Formula  System  Theory  Remark  Result
gas-phase dissociative electron attachment e⁻ + Ti(NMe2)4 → Ti(NMe2)3 + NMe2⁻  -  PBE0-D3(BJ)//ωB97X-D3(BJ)  not checked against measurements  thermochemical threshold Eth(0 K) 2.86 eV
gaseous TaF5(OH2)⁻  doublet, anion of: aquapentafluorotantalum  ωB97X-D3(BJ)  -  maximum F-Ta-O angle 162 °